DFT results

r²SCAN run on gallium(III) nitride, complex of manganese replacing gallium and lithium replacing gallium, charge -1, Cs symmetry, local vibrational mode: the 3rd highest of 7, mostly of atoms other than the defect's Li, in a phonon gap finished: fraction of the mode's kinetic energy on one N atom 2.02 Å from the defect Li atom = 0.31, fraction of the mode's kinetic energy on one N atom 2.00 Å from the defect Li atom = 0.13, squared amplitude of the normalized mass-weighted eigenvector on a N atom close to the defect = 0.12, fraction of the mode's kinetic energy on one N atom 1.99 Å from the defect Li atom = 0.11, fraction of the mode's kinetic energy localized on the defect's Li atom = 0.05